Relaxed structures from a DFT study of the reaction Si-N + CH3OH → Si-OCH3 + H-N of one molecule with one Si-N bond in amorphous SiOCN with 11% H (modelled as Si40O40N18C10H14)

They can include metastable forms, forms that only their symmetry keeps from distorting, and reference structures, such as a clean host or a free molecule. Many lattices were held, and may come from another functional. Learned potentials proposed many of the starting structures, and made any amorphous part.

A cell of the film with the gas or its products, at a minimum along the reaction's path (11 C, 18 H, 18 N, 41 O and 40 Si atoms), relaxed in r2SCAN+rVV10:
128
Lattice="11.8071 -0.0246 -0.1788 -0.0242 11.4162 0.0065 -0.1796 0.0069 11.4107" pbc="T T T"
Si 8.934 7.584 0.129
Si 7.635 4.786 0.193
C 3.246 6.606 0.193
Si 10.697 3.962 0.316
H 3.774 10.617 0.418
H 8.242 1.409 0.497
N 1.461 9.377 0.483
C 4.203 9.62 0.494
O 3.956 1.325 0.62
Si 1.203 2.364 0.947
N 6.031 5.117 0.895
H 6.495 11.326 0.932
Si 2.874 8.436 0.971
C 9.127 4.389 1.229
Si 2.568 5.14 1.169
H 5.051 9.638 1.188
N 10.767 10.053 1.25
Si 0.614 10.699 1.214
O 7.698 1.597 1.28
O 11.679 3.108 1.344
C 7.155 0.348 1.705
H 8.974 3.47 1.809
N 9.095 7.741 1.821
H 9.25 5.222 1.935
H 7.925 11.049 1.975
Si 3.783 1.689 2.186
O 2.223 2.236 2.244
O 3.79 4.808 2.22
H 0.247 5.418 2.23
Si 5.325 4.278 2.265
Si 10.385 8.768 2.341
O 5.038 2.664 2.449
H 8.252 7.874 2.375
C 1.29 5.557 2.51
O 2.625 8.115 2.544
H 6.549 0.536 2.594
O -0.061 7.965 2.736
O 1.19 11.118 2.685
Si 1.351 7.293 3.146
O 3.719 0.458 3.234
H 1.504 4.828 3.302
H 8.419 1.959 3.406
N 6.305 4.479 3.629
H 6.626 5.426 3.829
O 9.825 9.296 3.774
Si 2.264 0.073 3.919
H 9.249 3.383 4.007
C 8.572 2.569 4.309
H 1.581 2.329 4.424
O 10.274 0.307 4.72
O 2.476 10.1 4.743
Si 6.988 3.412 4.817
O 1.468 7.585 4.751
C 1.611 1.421 5.043
Si 10.353 10.139 5.038
H 0.555 1.164 5.19
Si 9.475 1.509 5.51
O 5.961 2.346 5.522
Si 1.507 9.042 5.481
O 0.043 9.717 5.549
H 8.804 7.629 5.622
O 7.406 4.478 5.94
H 0.649 6.354 6.002
N 8.017 7.141 6.04
O 9.402 9.791 6.306
O 10.619 2.27 6.4
O 8.415 0.758 6.506
O 9.878 5.084 6.466
Si 8.333 5.551 6.649
Si 2.263 1.968 6.72
N 0.674 5.705 6.78
N 6.73 9.804 6.783
O 3.826 1.602 6.854
O 2.3 3.592 6.896
Si 5.379 1.998 7.001
O 5.51 7.374 6.966
Si 6.961 8.097 7.004
O 1.981 8.737 6.972
Si 8.23 10.659 7.043
O 3.493 5.929 7.092
Si 2.133 5.113 7.418
Si 11.129 5.191 7.496
O 3.975 10.325 7.599
O 5.989 0.68 7.726
Si 11.443 2.164 7.799
Si 5.552 10.544 7.892
N 1.149 1.357 7.953
O 5.742 3.236 7.978
Si 4.52 6.724 8.089
O 7.922 5.412 8.207
Si 2.792 9.375 8.206
N -0.111 3.787 8.569
O 10.601 6.272 8.616
N 7.489 7.947 8.657
O 8.392 10.544 8.658
O 10.593 1.203 8.799
N 2.02 5.335 9.144
C 3.614 8.02 9.126
N 1.691 10.245 9.241
Si 7.229 6.398 9.293
Si 5.769 3.931 9.432
C 5.441 5.748 9.411
Si 1.565 0.537 9.473
Si 7.537 9.425 9.506
N 5.873 9.951 9.502
O 3.016 1.25 9.684
Si 2.356 6.857 9.912
N 0.8 7.607 9.94
Si 0.92 4.288 9.963
O 10.972 9.831 10.021
Si 11.229 6.595 10.078
O 4.655 3.186 10.331
O 7.148 3.776 10.336
Si 0.692 9.27 10.282
Si 10.575 1.286 10.417
Si 4.783 8.922 10.38
O 10.065 2.793 10.699
Si 3.396 2.354 10.805
N 11.552 5.08 10.827
O 9.399 0.303 10.947
N 7.911 6.293 10.858
N 8.393 9.184 10.953
O 10.316 7.414 11.107
Si 9.792 10.156 11.14
Si 4.957 6.235 11.215
O 5.638 7.75 11.193
C 0.485 0.831 11.302
C 1.997 3.516 11.303

A cell of the film after the reaction (11 C, 18 H, 18 N, 41 O and 40 Si atoms), relaxed in r2SCAN+rVV10:
128
Lattice="11.8071 -0.0246 -0.1788 -0.0242 11.4162 0.0065 -0.1796 0.0069 11.4107" pbc="T T T"
Si 10.061 10.076 -0.069
C 2.222 3.459 0.03
O 10.575 7.313 0.029
O 5.796 7.549 0.039
C 0.704 0.769 0.052
Si 7.658 4.735 0.271
C 3.225 6.521 0.339
Si 8.991 7.512 0.367
Si 10.751 3.904 0.489
N 1.52 9.322 0.637
O 4.15 1.386 0.74
H 3.828 10.512 0.691
C 4.231 9.504 0.782
N 6.021 4.965 0.915
Si 1.264 2.304 1.088
Si 2.882 8.341 1.169
C 9.124 4.289 1.35
Si 2.57 5.071 1.335
Si 0.682 10.642 1.386
O 11.739 3.042 1.51
H 5.08 9.494 1.475
N 10.851 9.983 1.452
H 8.964 3.342 1.886
H 9.198 5.079 2.111
N 9.104 7.701 2.07
Si 3.898 1.678 2.316
O 3.833 4.754 2.348
O 2.322 2.182 2.357
Si 5.378 4.263 2.352
H 0.288 5.264 2.525
O 5.147 2.656 2.642
H 8.249 7.945 2.567
Si 10.433 8.714 2.552
C 1.336 5.456 2.746
O 2.625 8.007 2.731
O 1.283 11.087 2.84
O -0.054 7.845 2.934
O 3.821 0.435 3.348
Si 1.364 7.205 3.365
N 6.506 4.615 3.549
H 1.629 4.738 3.524
H 6.953 5.526 3.54
H 7.993 1.642 3.876
H 9.052 3.033 3.972
O 9.929 9.303 3.985
Si 2.38 0.042 4.059
H 1.707 2.292 4.567
C 8.343 2.43 4.563
Si 6.927 3.637 4.89
O 2.606 10.06 4.86
O 10.25 0.34 4.951
O 1.49 7.583 4.952
C 1.715 1.39 5.196
Si 10.455 10.174 5.232
H 0.647 1.14 5.296
O 5.533 3.034 5.466
Si 1.611 9.056 5.644
O 0.176 9.814 5.705
Si 9.408 1.501 5.773
H 8.783 7.829 5.835
O 7.503 4.678 5.947
H 0.518 6.398 6.201
O 5.653 0.7 6.346
N 8.048 7.298 6.29
O 9.555 9.781 6.527
O 10.559 2.325 6.596
O 9.911 5.198 6.653
Si 5.261 2.211 6.833
Si 8.373 5.689 6.791
O 8.48 0.719 6.869
Si 2.195 2.068 6.897
O 2.016 3.699 6.855
N 6.821 9.868 6.978
N 0.631 5.934 7.094
O 5.462 7.424 7.065
O 2.147 8.787 7.12
O 3.484 5.911 7.228
Si 6.893 8.167 7.215
O 3.744 1.974 7.307
Si 8.373 10.581 7.301
Si 2.074 5.173 7.544
Si 5.603 10.992 7.529
Si 11.104 5.271 7.746
O 4.121 10.379 7.802
Si 11.399 2.202 7.992
O 5.986 3.138 7.986
N 1.128 1.425 8.148
Si 4.521 6.725 8.208
O 7.91 5.465 8.324
Si 2.932 9.421 8.381
N 11.656 3.797 8.581
O 6.014 0.576 8.742
O 10.526 6.272 8.915
N 7.301 7.957 8.888
O 8.515 10.368 8.895
O 10.587 1.185 8.978
H 7.644 1.755 9.204
N 2.044 5.292 9.283
C 3.666 8.006 9.317
Si 5.825 3.887 9.417
N 1.736 10.231 9.377
C 5.438 5.692 9.489
Si 7.204 6.379 9.464
Si 1.565 0.517 9.632
C 6.924 1.092 9.686
Si 7.569 9.36 9.784
O 3.023 1.166 9.882
Si 0.95 4.258 10.122
Si 2.371 6.817 10.057
N 0.821 7.566 10.101
N 5.986 9.876 10.145
H 7.5 0.337 10.202
O 4.65 3.149 10.249
O 11.037 9.773 10.199
Si 11.264 6.566 10.33
H 6.355 1.629 10.442
O 7.19 3.788 10.373
Si 0.762 9.234 10.427
Si 10.606 1.227 10.605
H 5.825 10.781 10.57
Si 4.813 8.777 10.688
Si 3.455 2.335 10.902
O 10.116 2.743 10.871
N 11.618 5.037 11.036
N 7.952 6.264 11.013
O 9.472 0.225 11.165
N 8.514 9.088 11.162
Si 4.915 6.08 11.313

A cell of the film after the gas was taken out (10 C, 14 H, 18 N, 40 O and 40 Si atoms), relaxed in r2SCAN+rVV10:
122
Lattice="11.8071 -0.0246 -0.1788 -0.0242 11.4162 0.0065 -0.1796 0.0069 11.4107" pbc="T T T"
Si 8.942 7.59 0.134
Si 7.633 4.8 0.187
C 3.251 6.61 0.197
Si 10.704 3.964 0.311
H 3.764 10.624 0.394
N 1.468 9.382 0.486
C 4.208 9.636 0.488
O 3.945 1.322 0.608
Si 1.205 2.367 0.948
N 6.036 5.132 0.901
Si 2.884 8.447 0.974
C 9.114 4.359 1.224
Si 2.566 5.141 1.167
H 5.064 9.684 1.173
Si 0.617 10.704 1.215
O 11.679 3.113 1.348
N 10.774 10.053 1.26
H 8.972 3.416 1.769
N 9.107 7.731 1.827
H 9.227 5.155 1.972
Si 3.795 1.693 2.174
O 2.238 2.251 2.24
O 3.787 4.791 2.217
H 0.252 5.428 2.233
Si 5.326 4.283 2.26
Si 10.393 8.767 2.346
O 5.079 2.654 2.399
H 8.262 7.874 2.377
C 1.295 5.562 2.512
O 2.637 8.12 2.547
O -0.05 7.969 2.744
O 1.202 11.13 2.682
Si 1.363 7.298 3.149
O 3.729 0.476 3.237
H 1.508 4.831 3.303
H 8.323 1.817 3.454
N 6.297 4.475 3.634
H 6.609 5.421 3.846
O 9.831 9.288 3.781
Si 2.272 0.085 3.918
H 9.207 3.278 3.891
C 8.53 2.508 4.285
H 1.588 2.341 4.423
O 10.281 0.302 4.731
O 2.483 10.112 4.743
Si 6.975 3.398 4.817
O 1.487 7.591 4.753
C 1.612 1.433 5.04
Si 10.36 10.132 5.044
H 0.555 1.175 5.179
Si 9.469 1.497 5.515
O 5.94 2.351 5.53
Si 1.519 9.049 5.481
O 0.053 9.716 5.549
H 8.791 7.62 5.602
O 7.438 4.455 5.927
H 0.658 6.367 6.006
N 8.01 7.135 6.037
O 9.41 9.787 6.313
O 10.599 2.282 6.399
O 8.412 0.751 6.511
O 9.886 5.097 6.464
Si 8.338 5.548 6.645
Si 2.253 1.972 6.723
N 0.68 5.715 6.782
N 6.736 9.803 6.784
O 3.814 1.599 6.867
O 2.299 3.596 6.901
Si 5.366 1.997 7.011
O 5.512 7.378 6.973
Si 6.964 8.097 7.007
O 1.989 8.743 6.973
Si 8.237 10.652 7.05
O 3.499 5.929 7.097
Si 2.135 5.118 7.422
Si 11.134 5.202 7.496
O 3.979 10.327 7.603
O 5.986 0.681 7.727
Si 11.428 2.17 7.8
N 1.133 1.36 7.949
Si 5.557 10.543 7.892
O 5.734 3.238 7.983
Si 4.521 6.731 8.094
O 7.915 5.409 8.2
Si 2.793 9.381 8.211
N -0.113 3.794 8.566
O 10.602 6.28 8.618
N 7.5 7.948 8.658
O 8.4 10.542 8.663
O 10.582 1.207 8.8
N 2.019 5.341 9.147
C 3.615 8.024 9.13
N 1.689 10.251 9.242
Si 7.235 6.401 9.291
Si 5.763 3.936 9.435
C 5.445 5.753 9.415
Si 1.554 0.544 9.471
Si 7.543 9.428 9.513
N 5.879 9.947 9.499
O 3.004 1.265 9.671
Si 2.357 6.862 9.916
N 0.803 7.614 9.942
Si 0.916 4.293 9.962
O 10.972 9.833 10.032
Si 11.232 6.603 10.079
O 4.648 3.196 10.338
O 7.138 3.774 10.348
Si 0.692 9.276 10.287
Si 10.558 1.289 10.422
Si 4.787 8.928 10.381
O 10.086 2.811 10.68
Si 3.385 2.359 10.799
N 11.554 5.09 10.831
N 7.923 6.295 10.856
O 9.399 0.309 10.967
N 8.396 9.187 10.963
O 10.322 7.419 11.111
Si 4.958 6.245 11.217
O 5.642 7.757 11.196
Si 9.791 10.17 11.153
C 0.482 0.836 11.303
C 1.991 3.522 11.302
